First-principles data

Within optB88-vdW, TiRe$_2$Mo (space group Fm$\bar{3}$m, cubic) is found to have a DOS within ~0.2 eV of E$_F$ of 0.390 states/eV per atom and a ⟨v$_F$⟩ of 3.959 10⁵ m/s.
Pd3Hg (space group I4/mmm) (on the lattice of Pd3In) was studied in r2SCAN, where its DOS within ~0.2 eV of E$_F$ equals 0.885 states/eV per atom and its ⟨v$_F$⟩ equals 2.197 10⁵ m/s.
Within HSE06, L21 LuAu$_2$In is found to have a DOS within ~0.2 eV of E$_F$ of 0.344 states/eV per atom and a ⟨v$_F$⟩ of 10.23 10⁵ m/s.
Within WC, TiTaNb2Mo4 (space group R-3m) (on the lattice of TiTaW2Mo4) is found to have a DOS within ~0.2 eV of E$_F$ of 0.873 states/eV per atom.
Within GAM, CaMgPd$_2$Al$_2$ (space group P$\bar{3}$m1, trigonal) (remark: doubtful: it relaxed to a cell whose proportions differ from the given one's by over 8%) is found to have a DOS within ~0.2 eV of E$_F$ of 0.248 states/eV per atom.
FeAlH6 (space group R-3) was studied in PBEsol+SOC, where its DOS within ~0.2 eV of E$_F$ equals 0.362 states/eV per atom, its max. atomic spin moment m$_s$ equals 1.068 μB and its maximum magnitude of the site-projected orbital moment equals 0.021 μB.
YTaAs (space group I4/mmm, tetragonal) ((001) biaxial strain, ε = +1.5%) was studied in LDA, where its DOS within ~0.2 eV of E$_F$ equals 0.658 states/eV per atom.
VP$_4$ (vanadium tetraphosphide) (space group C2/c, monoclinic) ((100) biaxial strain, ε = -1.6%) was studied in LDA, where its DOS within ~0.2 eV of E$_F$ equals 0.456 states/eV per atom, its ΔE vs. the undeformed cell equals 6.238 meV/atom and its average in-plane stress (tensile positive) equals -4.290 GPa.
Ti3Au2NiInAl2 (space group Amm2) (on the lattice of Ti3Ir2NiInAl2) was studied in r2SCAN, where its DOS within ~0.2 eV of E$_F$ equals 0.670 states/eV per atom.
Within PBEsol, W$_3$Zn (space group Pm$\bar{3}$n, cubic) (at the lattice parameters of Nb$_3$Zn) is found to have a DOS within ~0.2 eV of E$_F$ of 0.441 states/eV per atom.
LaYInCd (space group F-43m) was studied in HSE06, where its DOS within ~0.2 eV of E$_F$ equals 0.623 states/eV per atom, its ⟨v$_F$⟩ equals 3.945 10⁵ m/s, its Hill-averaged shear modulus G$_H$ equals 30.10 GPa, its isotropic Young's modulus in the Voigt–Reuss–Hill (VRH) scheme equals 76.25 GPa, its single-crystal elastic constant C11 equals 74.49 GPa and its single-crystal elastic constant C12 equals 44.39 GPa.
Y$_2$IrSi (space group Amm2, orthorhombic) was studied in PBEsol, where its DOS within ~0.2 eV of E$_F$ equals 0.682 states/eV per atom and its ⟨v$_F$⟩ equals 3.115 10⁵ m/s.